compound, symmetry, case, theory, result
Mo5B2As, "I4/mcm, no. 140", -, DFT (r2SCAN), plasma frequency 4.63 eV; rms Fermi velocity 4.04 ×10⁵ m/s; resistivity times mean free path 9.90 ×10⁻¹⁶ Ω m²; lowest plasma frequency 4.63 eV; highest plasma frequency 4.64 eV; resistivity times mean free path along best axis 9.62 ×10⁻¹⁶ Ω m²
Pt9In2Ga, P4/mmm, -, DFT (r2SCAN), nearest neighbours (Pt–Ga) 2.74 Å; nearest neighbours (Pt–Pt) 2.74 Å; nearest neighbours (Pt–In) 2.82 Å
SrCaSn, "P63/mmc, no. 194", Mössbauer signal from 119Sn nuclei, DFT (r2SCAN), isomer shift against CaSnO3 or SnO2 (Sn) 1.80 mm/s; quadrupole splitting (Sn) -0.67 mm/s; field gradient Vzz (Sn) 8.07 ×10²¹ V/m²; field gradient's asymmetry (Sn) 0.00
CaGa2, Imma, -, DFT (r2SCAN), calculated band gap 0.00 eV
Mg5Zn2Ga5, "C2/m, no. 12", -, DFT (r2SCAN), permittivity at 633 nm (ε1) -18; permittivity at 633 nm (ε2) 27
CaPt3Si2, C2/m, -, DFT (r2SCAN), states at Fermi level with spin-orbit coupling 0.35 per eV per atom; cohesive energy with spin-orbit coupling 5.43 eV/atom
Cs3Na2UCl9, "P-3m1, no. 164", -, r2SCAN+U, calculated band gap 1.87 eV
Sc4Pd5Au, "C2/m, no. 12", -, DFT (r2SCAN), elastic constant (C11) 172 GPa; elastic constant (C12) 110 GPa; elastic constant (C13) 103 GPa; elastic constant (C22) 168 GPa; elastic constant (C23) 89.2 GPa; elastic constant (C33) 188 GPa
Fe4RuRh15, P4/mmm, -, DFT (r2SCAN), formation energy -0.08 eV per atom
LaCuMgS3, P21/m, -, DFT (r2SCAN), gap slope with pressure -6.4 meV/GPa; calculated gap slope with log volume 0.42 eV; calculated least direct gap slope with log volume 0.13 eV; hydrostatic bulk modulus 65.9 GPa
Pd7Cu2, "P-31m, no. 162", -, DFT (r2SCAN), "electrons per atom (filled shells, Pd 4d) 9.3; band centre from the Fermi level (filled shells, Pd 4d) -2.57 eV; electrons per atom (filled shells, Cu 3d) 9.8; band centre from the Fermi level (filled shells, Cu 3d) -1.91 eV"
Cs3RbRu2O8, "P-3m1, no. 164", -, DFT (r2SCAN), largest spin moment within a sphere 0.79 μB
NaBa2NpO6, "C2/m, no. 12", -, hybrid DFT (HSE06), calculated band gap 3.08 eV
SrAgScTe3, P21/m, -, r2SCAN+rVV10, bulk over shear modulus 2.18; longitudinal sound speed 3.36 km/s; transverse sound speed 1.79 km/s; mean sound speed 2.00 km/s; Debye temperature 194 K; minimum lattice thermal conductivity 0.41 W/(m K)
Na4Bi3MnSe8, R-3m, -, r2SCAN+rVV10, "sizes of spin moments (with spin-orbit coupling, Mn) 4.12 μB; net spin moment (with spin-orbit coupling) 4.01 μB per formula unit"
YInGe, "Cmcm, no. 63", -, DFT (r2SCAN), reflectance (450 nm) 58 %; reflectance (550 nm) 58 %; reflectance (633 nm) 60 %; reflectance (650 nm) 59 %